Computed values

Compound & System & Method & Remark & Result \\
\hline
near-interface Ga vacancy in a pseudomorphic In₀.₅Ga₀.₅As/InP(001) heterostructure & 8.1 Å into the In0.5Ga0.5As from interface 1, at a site bonded to 4 As & TASK & one site in one model; a metastable level in HSE06; the same calculation in HSE06 missed its lab check & -2/-3 trap level above the In₀.₅Ga₀.₅As valence band edge 0.51 eV \\
interstitial O in the near-interface region of the Al₂O₃/As-terminated In₀.₅Ga₀.₅As(001) system & 0.0 Å into the amorphous Al2O3 from interface 1, the upper As-terminated (001) face of In0.5Ga0.5As against Al2O3, bonded to 2 Al + 1 Ga at charge 0, bonded to 2 Al at charge -2 & TASK & one site in one model; one charge is only metastable; the defect moves or rebonds away from this site; the same calculation in HSE06 missed its lab check & 0/-2 trap level above the In₀.₅Ga₀.₅As valence band edge 0.92 eV \\